DFT results

With DD-RSH-CAM, we obtain for a Cd$_{Cu}$ center (site 2 of 2) in Ta$_{2}$Cu$_{3}$Tl$_{3}$S$_{8}$ (P1, #1) (1 out of 6) a calculated widest band gap in the vicinity of the Fermi level of 1.661 eV, a calculated energy gap between occupied and unoccupied states of 0.892 eV, a net spin magnetization integrated over the cell of 1 μB and a maximum site-projected spin moment of 0.110 μB.
With MS1, we obtain for a Cl$_{Br}$ center in PdRb$_{2}$I$_{2}$Br$_{4}$ (I4/mmm, #139) (1 out of 16) a calculated widest band gap in the vicinity of the Fermi level of 0.831 eV and a calculated energy gap between occupied and unoccupied states of 0.831 eV.
Calculations on a Tl$_{In}$ center (site 1 of 2) in Al$_{2}$Ga$_{3}$In$_{2}$P$_{7}$ (R3m, #160) (25% Tl doping) with HSE06 yield a calculated widest band gap in the vicinity of the Fermi level of 1.518 eV and a calculated energy gap between occupied and unoccupied states of 1.518 eV.
Calculations on In$_{2}$Zn$_{3}$Se$_{6}$ (P3m1, #156) with PBE0 yield a calculated widest band gap in the vicinity of the Fermi level of 1.037 eV and a calculated energy gap between occupied and unoccupied states of 1.037 eV.
Calculations on a C$_{N}$ center (site 5 of 5) in ordered Sc$_{0.375}$In$_{0.375}$Ga$_{0.25}$N (C2/m, #12) (1 out of 24) with HSE06 (remark: doubtful) yield a calculated widest band gap in the vicinity of the Fermi level of 1.018 eV.
With HSE06, we obtain for Se substituting for Cd in stannite Cu2CdSnS4 (I-42m) (1 in 4) a calculated widest band gap in the vicinity of the Fermi level of 1.299 eV and a calculated energy gap between occupied and unoccupied states of 1.299 eV. In the lab, undoped Cu2CdSnS4 (tetragonal, I-42m) shows a band gap of 1.4 eV.
Calculations on a neutral Se vacancy (site 1 of 3) in Cd3Zn4S4Se3 (R3m) (42-atom cell) with revM11 yield a calculated widest band gap in the vicinity of the Fermi level of 6.363 eV and a calculated energy gap between occupied and unoccupied states of 6.363 eV.
With HSE06, we obtain for W$_{2}$CuYO$_{8}$ (P2/c, #13) a calculated widest band gap in the vicinity of the Fermi level of 2.438 eV and a calculated energy gap between occupied and unoccupied states of 2.438 eV.
Calculations on a Te$_{N}$ center in Al$_{6}$C$_{3}$N$_{2}$ (R$\bar{3}$m, #166) (1 out of 8) with HISS yield a calculated widest band gap in the vicinity of the Fermi level of 0.806 eV and a calculated energy gap between occupied and unoccupied states of 0.000 eV.
With MS1, we obtain for a substitutional vanadium impurity at the germanium site in thortveitite-type scandium digermanate (25% V doping) (remark: doubtful) a calculated widest band gap in the vicinity of the Fermi level of 2.422 eV.
With TPSSh, we obtain for a P$_{Si}$ center (site 8 of 10) in SnGeSi$_{10}$ (Pmm2, #25) (1 out of 20) a calculated widest band gap in the vicinity of the Fermi level of 0.461 eV and a calculated energy gap between occupied and unoccupied states of 0.000 eV.
With DD-PBE0, we obtain for a Te$_{S}$ center (site 2 of 3) in InPS$_{3}$Se (P1, #1) (1 out of 18) a calculated widest band gap in the vicinity of the Fermi level of 3.236 eV and a calculated energy gap between occupied and unoccupied states of 3.236 eV.